{"compound": "an extra C atom in amorphous Ta75Si25", "system": "mean over cells", "method": "r2SCAN on a learned potential's geometries", "remark": "a learned potential made the glass", "mean jump length a along the easiest percolation path [angstrom]": 1.5}